Simulation summary

[GFN1-xTB (tight binding)] Se₃W (Pm-3m), (001) biaxial strain, ε = +1.6%: volume = 30.2 Å³ per atom
[MACE-MPA-0 (machine-learned potential)] GaN₇Sc₆ (Immm): energy of formation = -1.66 eV per atom
[PET-OMAD-S (machine-learned potential)] Ag₂BeSeSnTe₃ (P1): lowest optical phonon at the zone centre (negative if imaginary) = 30.98 cm⁻¹
[PET-OMat-S (machine-learned potential)] AgNi₃Ru₂ (P4/mmm) (remark: without LO-TO splitting): top optical phonon = 247 cm⁻¹
[HSE06] CuIn₅ (P4/mmm), same cell size and shape as AuIn₅ (remark: without LO-TO splitting): top optical phonon = 108 cm⁻¹
[r2SCAN] LaRuRh2B (P4/mmm): resistivity from phonons at 300 K (in the basal plane) = 22.30 μΩ cm, resistivity from phonons at 300 K (along c) = 18.96 μΩ cm, electron-phonon coupling constant λ = 0.440, electrons' mean free path at 300 K = 8.683 nm
[r2SCAN] AuF₆Fe (R-3): energy of formation = -1.81 eV per atom
[MEAM (force field)] FePd (I41/amd), +0.5% biaxial strain in the (001) plane: energy relative to the unstrained cell = 0.286 meV/atom, mean in-plane stress, positive in tension = 0.673 GPa